According to GGA-PBE, Ti2AlLiO6 (Pmm2) (6 GPa) has a unit cell dimension a of 3.186 Å, a length of lattice vector b of 8.654 Å, a unit-cell parameter c of 3.922 Å, a ρ_calc of 3.465 g/cm³, an average nearest-neighbour interatomic distance of 1.826 Å and a d_min(Ti–first shell) of 1.736 Å.
At the GGA-PBEsol level, Ta2WCo9 (R3m) shows a unit cell dimension a of 5.069 Å, a unit-cell parameter c of 18.42 Å, a ρ_calc of 13.08 g/cm³, an average nearest-neighbour interatomic distance of 2.451 Å, a d_min(W–first shell) of 2.503 Å and a longest W–X distance (X = first-shell neighbor) of 2.544 Å.
According to GGA-PBEsol, polar orthorhombic HfO2 (Pca21) (uniaxially strained by +1.6% along [010]) has a unit cell dimension a of 5.179 Å, a length of lattice vector b of 5.078 Å, a unit-cell parameter c of 5.002 Å, a ρ_calc of 10.63 g/cm³, an average nearest-neighbour interatomic distance of 2.064 Å and a d_min(Hf–first shell) of 2.038 Å. Measurements on unstrained HfO2 (phase not stated) find a density of 10.108 g/cm³ (X-ray diffraction).
According to GGA-PBEsol, Zn4ZrP2As2 (P4/mmm) (+1% biaxial strain in the (001) plane) has a unit cell dimension a of 3.937 Å, a unit-cell parameter c of 11.31 Å, a ρ_calc of 5.350 g/cm³, an average nearest-neighbour interatomic distance of 2.462 Å, a d_min(Zn–first shell) of 2.353 Å and a longest Zn–X distance (X = first-shell neighbor) of 2.784 Å.
At the GGA-PBEsol level, AgNaO2 (C2/m) shows a unit cell dimension a of 6.462 Å, a length of lattice vector b of 2.976 Å, a unit-cell parameter c of 6.223 Å, a ρ_calc of 5.203 g/cm³, an average nearest-neighbour interatomic distance of 2.098 Å and a conventional-cell β of 119.7 degrees.
At the GGA-PBEsol level, C2Si3 (Cm) shows a unit cell dimension a of 17.10 Å, a length of lattice vector b of 3.142 Å, a unit-cell parameter c of 4.604 Å, a ρ_calc of 3.017 g/cm³, an average nearest-neighbour interatomic distance of 1.835 Å and a conventional-cell β of 105.5 degrees.
According to r²SCAN, ordered Hf0.8Zr0.2N (Immm) (+1% (001) biaxial strain) has a unit cell dimension a of 3.231 Å, a length of lattice vector b of 4.572 Å, a unit-cell parameter c of 15.90 Å, a ρ_calc of 12.37 g/cm³, an average nearest-neighbour interatomic distance of 2.250 Å and a d_min(Hf–first shell) of 2.225 Å.
At the GGA-PBE level, InSc2Y3N6 (P3m1) (+1% (0001) biaxial strain) shows a unit cell dimension a of 3.404 Å, a unit-cell parameter c of 16.24 Å, a ρ_calc of 5.663 g/cm³, an average nearest-neighbour interatomic distance of 2.368 Å, a d_min(Y–first shell) of 2.399 Å and a longest Y–X distance (X = first-shell neighbor) of 2.442 Å.
According to GGA-PBEsol, cubic SrZrO3 (Pm-3m) has a unit cell dimension a of 4.130 Å, a ρ_calc of 5.346 g/cm³ and an average nearest-neighbour interatomic distance of 2.236 Å. Experimentally, it has a = 4.154 Å (cubic perovskite) and a density of 5.48 g/cm³ (cubic, theoretical density).
At the PBE+U level, InNiNaF6 (P321) shows a unit cell dimension a of 9.323 Å and a unit-cell parameter c of 4.786 Å.
According to GGA-PBE, ordered InGa0.5Al0.5O3 (R3) has a unit cell dimension a of 5.257 Å, a unit-cell parameter c of 13.78 Å, a ρ_calc of 6.379 g/cm³ and an average nearest-neighbour interatomic distance of 1.974 Å.
At the r2SCAN+D3(BJ) level, ordered WS1.25Se0.75 (Pm) (+1% (001) biaxial strain) shows a unit cell dimension a of 5.623 Å, a length of lattice vector b of 3.249 Å, a unit-cell parameter c of 12.67 Å, a ρ_calc of 8.128 g/cm³, an average nearest-neighbour interatomic distance of 2.441 Å and a d_min(Se–first shell) of 2.528 Å.